First-principles data

Calculations on a two-dimensional structure of Ga2TeS (C2/m) (1 monolayer) with HSE06+D3 yield an electron affinity (EA) of 3.84 eV.